DFT results

## Cu₃AgO₄ (#65)
MACE-MPA-0 (machine-learned potential) results
polycrystalline transverse sound velocity: 1.803 km s⁻¹
Debye temperature (elastic): 265.7 K

## CoNi2Ga (P4/mmm)
r²SCAN+rVV10 results
net magnetization: 0.55 μB/atom

## Mg2Hg2SSe3 (R3m), -1.5% uniaxial strain along [1-100]
DFT-HSE06 results
unit cell dimension a: 4.206 Å
c-axis lattice parameter: 41.57 Å
density: 5.561 g/cm3
average nearest-neighbor distance: 2.562 Å
shortest Se–neighbor distance in the first coordination shell: 2.570 Å
distance from Se to its farthest first-shell neighbor: 2.667 Å

## Ti₅Mo₃ (#123), -1.5% uniaxial strain parallel to [001]
DFT-r2SCAN results
density of states N(E) averaged over approximately E_F ± 0.2 eV: 1.488 states/eV per atom
strain energy per atom: 0.962 meV per atom
uniaxial stress (tension positive): -1.515 GPa

## SrBiO3 (P21/c), +1.5% shear strain between [100] and [010]
DFT-HSE06 results
calculated energy band gap: 1.36 eV

## ordered Ru₂Si₁.₅Ge₁.₅ (#21)
HSEsol results
calculated energy band gap: 0.82 eV

## CuGa₂AsS₂ (#119)
DFT-PBEsol results
remark: without LO-TO splitting
highest optical phonon frequency at Γ: 344 cm⁻¹

## PbSnTe₂ (#123)
DFT-HSE06 results
calculated smallest direct gap: 0.346 eV

## Fe₆Al₂O (#225), 120° spin structure
DFT-PBEsol results
density of states N(E) averaged over approximately E_F ± 0.2 eV: 1.468 states/eV per atom
highest spin moment of any atom: 0.948 μ_B

## Ca₂CrP₃ (#2)
DFT-r2SCAN results
calculated energy band gap: 0.00 eV

## Mn₄SiC₂As (#187)
DFT-PBEsol results
remark: not the ground state
calculated energy band gap: 0.00 eV

## AgHgSI (#51)
LMBJ results
harmonic mean of the directional hole effective masses: 1.461 m0